Calculated properties

Calculations on BaSrF2 in R-3m (+3% (0001) biaxial strain, out-of-plane dimension fixed) with DFT-PBEsol yield a theoretical band gap of 0.00 eV.
Calculations on CaFe2Si2 in I4/mmm (uniaxial strain ε = -2% along [100]) with DFT-HSE06 (remark: doubtful) yield an average volume per atom of 16.6 Å3/atom.